Computed values

formula, space group, case, theory, remark, E_surf [J m-2], measured
CuPt-ordered Ga2AsSb, R3m, "(11-20) surface, 4.2 Å film", PBE, doubtful: it includes the strain energy of another functional's geometry, 0.38, -
Ga1 In1 Sb2(010) surface, Cm, 8.6 Å slab, PET-OMat-S (machine-learned potential), -, 0.25, -
hcp cobalt(0001) surface, P6₃/mmc, 7.9 Å slab, PET-OMat-S (machine-learned potential), -, 2.10, "Co (β (HCP), P63/mmc): mean surface energy = 2.1 J/m²"
Ge2 Hf1 Pt1(010) surface, Pmn2₁, 11.5 Å slab, optB86b-vdW, doubtful: it includes the strain energy of another functional's geometry, 1.50, -